Formula	Symmetry	Case	Method	Remark	Result
Ca2Cu15Zn2	#166	-	r2SCAN meta-GGA	-	formation energy per atom -0.1 eV/atom
Tb3Ga8	#71	-	r2SCAN meta-GGA	-	density ρ 7.86 g/cm^3; formation energy ΔEcp relative to the most competing phases 16 meV/atom; electronic DOS g(EF) 0.26 per eV per atom
Sc4Ge3	I-43d	-	HSE06 hybrid DFT	-	computed band gap 0.0 eV
AgCuIn2Te2Se2	#5	-	r²SCAN+rVV10	-	shear elastic modulus 17 GPa; Young's modulus 46 GPa
PdS2	#15	(31-1) face	r2SCAN meta-GGA	may be polar	surface formation energy 0.7 J m⁻²
stannite CuZn2GaSe4	-	-	r²SCAN+rVV10	-	density ρ 5.47 g/cm^3; formation energy ΔEcp relative to the most competing phases 4 meV/atom; cohesive energy 3.35 eV/atom
CuHg2BSe4	#121	(102) face	r²SCAN+rVV10	-	surface formation energy 0.3 J m⁻²
Li2Ti3O7	#11	-	HSE06 hybrid DFT	-	formation energy per atom -3.0 eV/atom
MnGaAl2	P42/mnm	-	r2SCAN meta-GGA	-	density ρ 4.56 g/cm^3; formation energy ΔEcp relative to the most competing phases 65 meV/atom; cohesive energy 3.45 eV/atom; electronic DOS g(EF) 0.06 per eV per atom
ZnHfN2	#156	-	HSE06 with spin-orbit coupling where it matters, at 300 K	-	electron density-of-states effective mass (HSE06) 3.95 m_0
Ba2Ga2O5	#61	-	HSE06 hybrid DFT	-	formation energy per atom -2.4 eV/atom
YIn5	Cmmm	-	r2SCAN meta-GGA	-	density ρ 7.29 g/cm^3; formation energy ΔEcp relative to the most competing phases 77 meV/atom; electronic DOS g(EF) 0.48 per eV per atom
NaCo2(SeO4)2(OH)·H2O	Cm	-	r²SCAN+rVV10	-	density ρ 4.05 g/cm^3; formation energy ΔEcp relative to the most competing phases 34 meV/atom; cohesive energy 4.02 eV/atom
Na3CuTe2	#62	-	r²SCAN+rVV10	-	volume 27 Å³/atom
Er6BeS5	#12	(11-1) face	r2SCAN meta-GGA	-	surface formation energy 1.1 J m⁻²
B2 ZrZn	-	-	r²SCAN+rVV10	-	formation energy per atom -0.3 eV/atom
Sr2ScF7	#14	-	r2SCAN meta-GGA	-	B0 77 GPa
LiGe3SbTe5	#160	-	derived from AMSET without the carriers' screening of phonons (r²SCAN's bands fitted to HSE06's, with spin-orbit coupling), and from the phonons' Boltzmann equation (r²SCAN+rVV10)	-	peak n-type ZT at 600 K with the lattice thermal conductivity scaled from 300 K 0.413
BaNd2NiO5	#71	-	r²SCAN+U	-	B0 132 GPa
chalcopyrite CdSnP2	#122	temperature: 300, mass of: Cd, mass: 24.3	Boltzmann equation in r²SCAN+rVV10, with Cd's mass set to 24.3	-	orientation-averaged phonon thermal conductivity at 300 K from the Boltzmann transport equation using r²SCAN and a modified mass for one element 19.12 W/m·K; phonon thermal conductivity κph in the highest-κ direction at 300 K, from the Boltzmann equation with r2SCAN and a modified mass for one element 19.82 W/m·K; lattice thermal conductivity along the least conductive direction at 300 K (BTE, r2SCAN, one element's atomic mass modified) 18.77 W/m·K; κL,max/κL,min at 300 K (r²SCAN, BTE, mass of one element modified) 1.06; r2SCAN BTE isotope-pure κph at T = 300 K, averaged over directions, with one element assigned a different mass 20.33 W/m·K; mean relative phonon linewidth at 300 K (BTE, r2SCAN, one element's mass changed) 0.97 %
Mg3P2	#206	-	G0W0 from r²SCAN	-	minimum vertical gap from one-shot GW before the excitonic correction 2.77 eV
Y2Ni4ZnSi3	#115	-	r2SCAN meta-GGA	-	lowest Grüneisen coefficient of Brillouin-zone-centre vibrations with frequencies exceeding 50 cm⁻¹ 1.51; Grüneisen parameter γ of the highest Γ-point mode 2.06; dω/dP of the highest-frequency Γ-point mode 5.31 cm⁻¹ per GPa; ω_max(Γ) without LO-TO splitting 366 cm-1; Raman pressure coefficient ∂ω/∂p (highest-frequency Raman line) 5.31 cm⁻¹ per GPa; hydrostatic bulk modulus 142 GPa
ZnAl5O8	F-43m	-	r2SCAN meta-GGA	-	volume 10 Å³/atom
Y2Ru3Ga9	Cmcm	-	r2SCAN meta-GGA	-	density ρ 7.94 g/cm^3; formation energy ΔEcp relative to the most competing phases -3 meV/atom; cohesive energy 4.35 eV/atom; electronic DOS g(EF) 0.42 per eV per atom